## GeZrO4 (#65), +2% uniaxial strain along [010]
PBE0@PBE results
computed Eg: 4.0 eV